Calculated properties

Within RPBE on r2SCAN geometries, Ta on W's site in amorphous Ru46W28N26 (mean over sites) (remark: not checked against measurements; a learned potential made the glass; only 2 sites gave a value; sites were chosen for an easy hop of the host's atom) is found to have an E_b(solute–V_W), neighbouring pair, positive for attraction of -0.11 eV, a barrier to jump into a neighbouring W vacancy of 1.12 eV and a Q − Q_self for the vacancy hop, with W as the self-diffusing atom (barrier difference less binding) of -0.07 eV.
Within harmonic transition-state theory on RPBE//rev-vdW-DF2, the reaction AlH2(iPr-amd)* → AlH(iPr-amd)* + H* on Cu(111) (iPr-amd: N,N'-diisopropylacetamidinate) is found to have a log10 of the reactive sticking coefficient at 300 °C of -1.2.
the reactant complex of the gas-phase oxidative addition Ru(CO)3 + HBr → RuHBr(CO)3 (singlet) was studied in PBE0-D3(BJ)//ωB97X-D3(BJ) (remark: not checked against measurements), where its H − H(separated reactants) at 298 K equals -77.2 kJ mol⁻¹.
Within r2SCAN+rVV10, an O atom (bonded to Ru, and to Ga of the surface; one of 2 alike) of intact adsorbed RuO4 on clean (110)-oriented GaAs surface (0.74 nm⁻² coverage) (remark: partly dissociated, with a bond stretched by over 18%; a bond of the surface opens) is found to have a d_O-Ru of 1.89 angstrom, a d(O–Ga_surf) of 1.89 angstrom and a vertical distance above the highest heavy atom of the adsorbate-free surface of 0.5 angstrom.
Within HSE06 on r2SCAN geometries, an H atom (neighbours Ga at 1.64 Å (which has 4 O), In at 2.21 Å (4 O); nearest O at 2.40 and 2.51 Å) at interstitial H (charge -1; as H on metal; nearest metals Ga at 1.6 Å, In at 2.2 Å, Zn at 2.6 Å, Zn at 2.7 Å and Ga at 3.6 Å) in amorphous InGaZnO_x (In/Ga/Zn molar ratio 1/1/2) (remark: such values missed their lab check, which had only other elements; a learned potential made the glass; usually not the lowest form at this charge; includes a lasting rearrangement of the glass) is found to have a C_Q(²H) of 0.052 MHz and a quadrupolar asymmetry parameter η_Q of 0.37.
Within r2SCAN with HSE06 band edges, Pt at an interstitial site in zinc blende ZnS [F-43m] (remark: a lower state may be missing; such peaks were too low in GaN) is found to have a free-to-bound emission peak (radiative electron capture, initial q = +1) of 2.20 eV.
Within HSE06 ΔSCF on r2SCAN geometries, a Ga atom (with a share of the trapped electrons; neighbours O at 1.87, 1.96 and 2.02 Å; nearest metal Ga at 2.53 Å; 5.79 Å from the defect) at interstitial H (charge -1; as a hydroxyl; nearest metals Ga at 2.5 Å, Ga at 2.5 Å, Ga at 2.7 Å, Ga at 2.9 Å and Ga at 3.1 Å) in Ga2O3 (amorphous) (remark: not checked against measurements; a learned potential made the glass; metals trap two of the electrons; without the cell's charged background, about 0.2 eV higher per unit of positive charge) is found to have a gallium 2p core-level binding energy minus its mean value in the film without defects of -0.66 eV.
Within r2SCAN+rVV10, tetragonal (P4mm) BaTiO3(001) sandwiched between short-circuited Pt(001) electrodes (BaO-terminated film, 17 cation planes, fcc Pt electrodes clamped to the film lattice, abrupt monodomain model, top interface with a full layer of Pb on the outermost cation sites, polarization pointing into the top interface, layers counted from the bottom one) (remark: not checked against measurements) is found to have a LDOS at E_F (cation plane 1) of 0.014 per eV per cation, a LDOS at E_F (cation plane 2) of 0.016 per eV per cation, a LDOS at E_F (cation plane 3) of 0.00030 per eV per cation, a LDOS at E_F (cation plane 4) of 0.00095 per eV per cation, a LDOS at E_F (cation plane 5) of 7.8e-06 per eV per cation and a LDOS at E_F (cation plane 6) of 6.9e-05 per eV per cation.